interstitial H in amorphous In-Si oxide (In:Si = 14:1), 152-atom sample no. 6 / HSE06 (relaxed in HSE06) (remark: a learned potential made the glass; not checked against measurements; the RPA puts such levels lower in energy; the trap may ionise in a larger cell) / Ec − E(+1/-1), lowest-energy site for each charge state: -1.00 eV
amorphous gallium zinc oxide (1:1 Ga:Zn) with one O replaced by Cl, O site originally coordinated by two Ga at 1.86 and 1.87 Å and one Zn at 1.93 Å / DFT (r2SCAN) (remark: a learned potential made the glass; not checked against measurements; one site in one model; in a larger cell the conduction band may take its electrons; the ion has left its site, so it's more like an interstitial near a neutral vacancy) / transition level ε(1+/1-) measured down from the CBM: -0.54 eV
interstitial H in amorphous In-W-Zn-O with an In:W:Zn atomic ratio of 3:1:2, N = 155 atoms, sample 1 / hybrid DFT (HSE06) (remark: a learned potential made the glass; not checked against measurements; the RPA puts such levels lower in energy) / (+1/-1) transition level below the conduction band minimum (most stable site for each charge state, hydride only for charge -1): -0.34 eV / Ec − E(+1/-1), lowest-energy site for each charge state: -0.03 eV
interstitial H in amorphous In-Hf-Zn-O with an In:Hf:Zn atomic ratio of 3:1:2, N = 145 atoms, sample 6 / DFT (r2SCAN) (remark: a learned potential made the glass; not checked against measurements; the RPA puts such levels lower in energy) / (+1/-1) transition level below the conduction band minimum (most stable site for each charge state, hydride only for charge -1): -0.98 eV / Ec − E(+1/-1), lowest-energy site for each charge state: -0.39 eV
oxygen vacancy in amorphous indium–zinc oxide (In:Zn atomic ratio 1:3), averaged over sites / DD-PBE0 (remark: a learned potential made the glass; not checked against measurements; leaves out sites that trap nothing, so probably too deep for the whole film; some of its traps are shallow in r2SCAN, and may ionise in a larger cell) / transition level ε(2+/0) measured down from the CBM: -0.03 eV / energy of the conduction band minimum relative to the (+2/0) transition level, after any downhill hop at each charge: -0.14 eV
self-trapped holes (a peroxide at charge +2) in amorphous Ga-Zn oxide (Ga:Zn = 1:2), average over sites at the VBM / DFT (r2SCAN) (remark: a learned potential made the glass; not checked against measurements, and a related check on crystals missed) / transition level ε(2+/0) measured down from the CBM: 1.90 eV / transition level ε(2+/0) measured from the VBM: -0.39 eV
interstitial H in amorphous In-Sn-Zn oxide (In:Sn:Zn = 1:1:1), 150-atom sample no. 4 / DD-PBE0 (remark: a learned potential made the glass; not checked against measurements) / (+1/-1) transition level below the conduction band minimum (most stable site for each charge state, hydride only for charge -1): -0.98 eV / Ec − E(+1/-1), lowest-energy site for each charge state: -0.48 eV
amorphous gallium zinc oxide (2:1 Ga:Zn) with one O replaced by F, O site originally coordinated by two Ga at 1.83 and 1.84 Å and one Zn at 2.02 Å / hybrid DFT (HSE06) (remark: a learned potential made the glass; not checked against measurements; one site in one model) / transition level ε(1+/1-) measured down from the CBM: -0.56 eV
interstitial O in amorphous InGaZnO4, at a site where it rests at charge 0 as a peroxide ion, with O bonded to Ga at 2.05 Å, and O bonded to In at 2.15 Å, In at 2.21 Å, In at 2.65 Å / DFT (r2SCAN) (remark: a learned potential made the glass; not checked against measurements, and a related check on crystals missed; a single hole may be bound too weakly; one site in one model; includes a lasting rearrangement of the glass) / transition level ε(1-/2-) measured down from the CBM: 0.68 eV / transition level ε(1-/2-) measured from the VBM: 0.70 eV
molybdenite (MoS2) (space group P63/mmc), iron dopant on a molybdenum site / DD-RSH-CAM (remark: less sure for a partly filled d or f shell; this method missed its lab check) / transition level ε(1-/2-) measured down from the CBM: 0.36 eV
interstitial O in amorphous In-Ga-Zn-O with an In:Ga:Zn atomic ratio of 1:3:2, at a site where it rests at charge 0 as a peroxide ion, with O bonded to Ga at 1.94 Å, Ga at 2.12 Å, and O bonded to Zn at 2.02 Å, Ga at 2.16 Å, Zn at 2.19 Å / DFT (r2SCAN) (remark: a learned potential made the glass; not checked against measurements, and a related check on crystals missed; a single hole may be bound too weakly; one site in one model; a lower form of another sort isn't counted) / transition level ε(0/1-) measured down from the CBM: 1.53 eV / transition level ε(1-/2-) measured down from the CBM: 1.55 eV / transition level ε(0/1-) measured from the VBM: 0.09 eV / transition level ε(1-/2-) measured from the VBM: 0.08 eV
interstitial O in amorphous In-Ga-Zn-O with an In:Ga:Zn atomic ratio of 3:1:1, site where the defect of charge 0 relaxes into a peroxide species, one O with Zn and Ga neighbors at 1.97 and 2.04 Å, its partner with In neighbors at 2.09 and 2.19 Å / HISS (remark: a learned potential made the glass; not checked against measurements, and a related check on crystals missed; a single hole may be bound too weakly; one site in one model; includes a lasting rearrangement of the glass) / transition level ε(0/1-) measured down from the CBM: -0.02 eV / transition level ε(1-/2-) measured down from the CBM: 1.71 eV / transition level ε(1-/2-) measured from the VBM: 1.37 eV
amorphous indium zinc oxide (2:1 In:Zn) with one O replaced by F, at an O site with original Zn–O bonds of 1.89 and 1.98 Å and In–O bonds of 2.15 and 2.18 Å / hybrid DFT (HSE06) (remark: a learned potential made the glass; not checked against measurements; one site in one model; one of its charges may have a lower form; includes a lasting rearrangement of the glass) / transition level ε(1+/1-) measured down from the CBM: -1.36 eV
interstitial O in amorphous In-Ga oxide (In:Ga = 3:1), at a site where it rests at charge 0 as a peroxide ion, with O bonded to Ga at 2.07 Å, In at 2.25 Å, In at 2.61 Å, and O bonded to In at 2.05 Å, In at 2.19 Å / hybrid DFT (HSE06) (remark: a learned potential made the glass; not checked against measurements, and a related check on crystals missed; the RPA puts such levels lower in energy; one site in one model; includes a lasting rearrangement of the glass) / transition level ε(0/2-) measured down from the CBM: 0.58 eV
a-In-Ga-O (In:Ga = 1:1) containing an O_i defect, at a site where it rests at charge 0 as a peroxide ion, with O bonded to Ga at 1.89 Å, In at 2.21 Å, and O bonded to In at 2.15 Å, Ga at 2.27 Å, In at 2.37 Å / DFT (r2SCAN) (remark: a learned potential made the glass; not checked against measurements, and a related check on crystals missed; a single hole may be bound too weakly; one site in one model) / transition level ε(0/1-) measured down from the CBM: 1.22 eV / transition level ε(1-/2-) measured down from the CBM: 0.91 eV / transition level ε(0/1-) measured from the VBM: 0.30 eV / transition level ε(1-/2-) measured from the VBM: 0.61 eV
O vacancy occupied by a single H atom in amorphous In-Sn-Zn-O (In:Sn:Zn = 4:1:1), averaged over sites / hybrid DFT (HSE06) (remark: a learned potential made the glass; not checked against measurements; the RPA puts such levels lower in energy; some of its traps are shallow in r2SCAN, and may ionise in a larger cell; leaves out sites that trap nothing; at some sites another trap is over 1 eV lower) / transition level ε(1+/1-) measured down from the CBM: -1.11 eV / energy of the conduction band minimum relative to the (+1/-1) transition level, after any downhill hop at each charge: -1.37 eV